DFT results

Zn<sub>2</sub>Cu<sub>5</sub>Si (I4/mmm) / DFT (r2SCAN) / net moment 0.00 μB/atom
InTi<sub>3</sub>C<sub>2</sub> MAX phase / DFT (r2SCAN) / net moment 0.00 μB/atom
Bi<sub>2</sub>HfH (R3m) / optB86b-vdW / net moment 0.00 μB/atom
ZnRh<sub>2</sub>W (Fm-3m) / DFT (r2SCAN) (remark: the magnetic order is undecided) / net moment 0.25 μB/atom
1T-TiTe<sub>2</sub> (P-3m1) / rev-vdW-DF2 / net moment 0.00 μB/atom
MgFeC<sub>2</sub>O<sub>6</sub> (R-3) / r2SCAN+U (remark: the magnetic order is undecided) / net moment 0.00 μB/atom
ν-DyBO<sub>3</sub> (P-1) / DFT (r2SCAN) (remark: 4f moments left out) / net moment 0.00 μB/atom
AlZnON (Pmc2<sub>1</sub>) / hybrid DFT (HSE06) / net moment 0.00 μB/atom
Rh4SnSb (Cmcm) / DFT (r2SCAN) / net moment 0.00 μB/atom
Y<sub>3</sub>Si<sub>6</sub>N<sub>11</sub> (P4bm) / DFT (r2SCAN) / net moment 0.00 μB/atom
Mn2Pd9Sb (P4/mmm) / DFT (r2SCAN) / net moment 0.80 μB/atom
orthorhombic YLaO<sub>3</sub> / DFT (r2SCAN) / net moment 0.00 μB/atom
Zn<sub>2</sub>OS (I-42d) / hybrid DFT (HSE06) / net moment 0.00 μB/atom
monoclinic Cr3Se4 (C2/m) / DFT (r2SCAN) / net moment 1.43 μB/atom
K3NaCr2O8 (C2/c) / DFT (r2SCAN) / net moment 0.00 μB/atom
ZnLa<sub>3</sub>Cl<sub>3</sub> (I4<sub>1</sub>32) / r2SCAN+rVV10 / net moment 0.00 μB/atom